Simulation summary

La-first Ca3Si5-on-Si stack (plane 1 Sn occupancy 3/3, N_dop = 3 × 10²⁰ cm⁻³) | VASP (PBE) | depth of the Fermi level in the slab's own bands 0.00 eV | log10 of the n-type contact resistance-area product -9.33 Ω cm² | common logarithm of the p-contact specific contact resistance -8.56 Ω cm²
CoSi2-contacted silicon with the Cu-first A-type interface at a doping level of 3×10²⁰/cm³ | Our DFT code (r2SCAN) | depth of the Fermi level in the slab's own bands 0.00 eV | log10 of the n-type contact resistance-area product -9.22 Ω cm² | common logarithm of the p-contact specific contact resistance -8.47 Ω cm²